First-principles data

[HISS] Ge dangling bond (backed by two Si and one Ge) with N in place of the Ge near the interface of SiO2 on relaxed Si0.25Ge0.75(001), at a depth of 0.9 Å in the Si0.25Ge0.75 from interface 1 (remark: one site in one model; not checked against measurements): passivation reaction energy (negative if exothermic) exchanging atoms with N2 molecules and Ge (Fermi level at mid-gap of Si0.25Ge0.75) = -0.34 eV